Calculated properties

compound & method & W-Cl distance to the leaving ligand in the reactant [Å] & total Wiberg-Mayer bond order to the leaving ligand & relaxed force constant of the bond that breaks [N/m] & Bader charge on the leaving ligand in the reactant [e] & electronic dissociation energy to unrelaxed fragments [kJ/mol] \\
\hline
gas-phase reaction WCl(NMe2)5 → W(NMe2)5 + Cl & PBE0-D3(BJ) & 2.477 & 0.52 & 104 & -0.68 & 451 \\
gas-phase reaction WCl5(OH) → WCl4(OH) + Cl & PBE0-D3(BJ) & 2.328 & 0.83 & 173 & -0.50 & 316 \\
gas-phase reaction WCl2(NH2)4 → WCl(NH2)4 + Cl & PBE0-D3(BJ) & 2.405 & 0.65 & 135 & -0.62 & 394 \\
gas-phase reaction WCl5(NMe2) → WCl4(NMe2) + Cl & PBE0-D3(BJ) & 2.319 & 0.84 & 208 & -0.51 & 289 \\